DFT results

Compound, Case, Functional, Remark, Participation of the named motion in the band [%]
α-cristobalite SiO₂(101) surface with 4.9 single silanol groups per nm², "band of the bend of CH bonded to two O (mixed with the antisymmetric O-C stretch of CH bonded to two O; the higher in wavenumber of 2 such; one mode per cell) at the reacting site after the step O-Ru(C5H5)* + HCOOH → O-Ru(O2CH)* + CpH (earlier: RuCp2 binds at O-H and loses Cp as CpH), computational cell 1.6 nm² in area", r2SCAN+rVV10, the product may have lower forms, 68